Computed values

With HSE06, we obtain for Zr₃PtPd₂Zn₃ in P31m, no. 157 an electronic density of states near the Fermi level (within about 0.4 eV) of 0.535 states/eV per atom.